First-principles data

Compound	Space group	System	Functional	Remark	Result
K3NbO2S2	Fmm2	-	SCAN	doubtful: it includes the strain energy of another functional's geometry	formation enthalpy -1.98 eV atom⁻¹
Bi2 In2 Sn1	C2/m, monoclinic	Al atom occupying a Sn lattice site (Al_Sn), doped with 12.5% aluminum	PBEsol	doubtful	density of states within about 0.4 eV of the Fermi energy 0.402 states/eV per atom
copper germanium sulfide	Imm2, orthorhombic	(010) slab, 5.5 Å thin film	PBEsol	-	IP 4.93 eV
As1 H2 Mn1 O5	C2/c, monoclinic	neutral O monovacancy (V_O) (next to 1 As and 1 Mn), 36-atom host supercell	SCAN+rVV10	not the ground state	total spin moment per cell 16 Bohr magnetons; maximum spin magnetic moment on a single atom 3.709 Bohr magnetons
Li2 Na1 Rh3 S6	R3̄, rhombohedral	-	HSE12s	-	bulk elastic modulus 78 GPa
Nb2W	I4/mmm	(001) surface, 4.9 Å film	PET-OMat-S (machine-learned potential)	-	surface energy σ 2.26 J/m²
Al4 O7 V1	Cmcm, orthorhombic	neutral vanadium monovacancy (v_V), 48-atom host supercell	HSE06	doubtful	theoretical width of the largest electronic gap close to EF 1.592 eV
Fe10 Si1	-	(100) slab, ≈10 Å thick, Fe → Ni substitution at the outermost Fe sites	r2SCAN	-	density of states within about 0.2 eV of the Fermi energy 0.546 states/eV per atom; degree of spin polarisation around EF -41.81 %; maximum spin magnetic moment on a single atom 3.011 Bohr magnetons
Ge3 N4 O3 Y2	P4̄2₁m, tetragonal	-	PBEsol	-	theoretical bandgap 2.41 eV
Au1 Pd6 Sn12	R3̄, rhombohedral	neutral Au on the Pd site (Au_Pd), 38-atom host supercell	r2SCAN	doubtful	density of states within about 0.4 eV of the Fermi energy 0.456 states/eV per atom
Zr2TiNi4Sb4	I-42m	neutral Ti-on-Zr antisite, 33-atom cell, from the pure elements	PBEsol	-	defect formation enthalpy ΔHf 0.37 eV
Bi2 O4 Sr1	C2/m, monoclinic	P atom occupying an O lattice site (P_O) (site 2 of 4), 1 in every 16 substituted	rVV10	-	total spin moment per cell 1 Bohr magnetons; maximum spin magnetic moment on a single atom 0.510 Bohr magnetons
Ag4 Cu1 Pd5	Amm2, orthorhombic	-	EAM (force field)	-	atomic volume 15.3 Å³ per atom
S1 Se1 Zr2	Pc, monoclinic	-	HSE03	doubtful: it includes the strain energy of another functional's geometry	mixing energy relative to ZrS and ZrSe in the I41md structure 25.10 meV/atom
zinc molybdate	C2/m, monoclinic	neutral Kr interstitial (Krᵢ), 24-atom host supercell	HSE06	-	maximum host-atom displacement Δr_max 0.351 Å
Ga4 Mn1 Rh2	P4/mmm, tetragonal	neutral Ga on the Rh site (Ga_Rh) (site 1 of 2), 28-atom cell, chemical potentials of the pure elements	MACE-MPA-0 (machine-learned potential)	-	defect formation enthalpy ΔHf 1.66 eV
Mg5 Si3 Sr2	Cmm2, orthorhombic	Y atom occupying a Sr lattice site (Y_Sr) (12-fold site), 1 in every 6 substituted	HSE06	-	density of states within about 0.4 eV of the Fermi energy 0.229 states/eV per atom
Ag1 Cu1 Ga1	P6̄m2, hexagonal	Zn atom occupying a Ga lattice site (Zn_Ga), 1 in every 12 substituted	PBEsol	-	density of states within about 0.4 eV of the Fermi energy 0.267 states/eV per atom
Cd2 Se1 Te1	I4̄2d, tetragonal	(110) slab, 4.4 Å thin film	PBEsol	-	theoretical smallest direct gap 1.927 eV
Co2Sb3	R-3c	-	PBEsol	-	atomic volume 18.7 Å³ per atom
Bi2 Br1 Ca2 I1 O4	Pm, monoclinic	-	PBEsol	-	hole effective mass mh* harmonically averaged over directions 1.734 m_0; mixing energy relative to CaBiO₂I and CaBiO₂Br in the Cmcm structure 3.456 meV/atom
Al2 C2 N1 Ti5	R3̄m, rhombohedral	-	OFR2	-	density of states within about 0.4 eV of the Fermi energy 0.391 states/eV per atom
Al1 Ca2 Cu4 Zn3	P4̄m2, tetragonal	-	r2SCAN	-	density of states within about 0.4 eV of the Fermi energy 0.417 states/eV per atom
C1 Hf1 N2 Ti2	P3̄m1, trigonal	Zr atom occupying a Hf lattice site (Zr_Hf), doped with 25% zirconium	LDA	-	density of states within about 0.4 eV of the Fermi energy 0.340 states/eV per atom
Sn3Ge2S5Se5	Cm	sheet, 2 layers	HISS	-	theoretical smallest direct gap 1.157 eV
Ag1 Au1 K2 O4	Amm2, orthorhombic	(010) slab, 8.6 Å thin film	PBEsol	-	surface energy σ 0.20 J/m²
B1 C3 Sc3	-	(110) slab, thickness t ≈ 12 Å (ordered-cell indices), Mg substitution at the outermost Sc sites	HSEsol+SOC	-	theoretical bandgap 0.00 eV
V2Te3	R-3c	neutral V-on-Te antisite, 30-atom cell	PBEsol	-	density of states within about 0.4 eV of the Fermi energy 0.813 states/eV per atom; degree of spin polarisation around EF 3.19 %; total spin moment per cell 0.423 Bohr magnetons; maximum spin magnetic moment on a single atom 1.672 Bohr magnetons
Ag2 Cu3	R3̄m, rhombohedral	(101̄1) slab, 7.0 Å thin film	vdW-DF-cx	-	workfunction 4.25 eV
C15 YbFe₂	-	neutral H interstitial (Hᵢ), 24-atom host supercell	PBEsol	-	degree of spin polarisation around EF -31.01 %; total spin moment per cell 23.95 Bohr magnetons; maximum spin magnetic moment on a single atom 1.610 Bohr magnetons
V2Sn3S10	C2/m	-	HSE03	-	theoretical bandgap 0.00 eV
Sr3CaFe4O12	Amm2	neutral Sr vacancy (site 1 of 3), 40-atom cell, from the pure elements	HSE06	doubtful: it includes the strain energy of another functional's geometry	defect formation enthalpy ΔHf 9.55 eV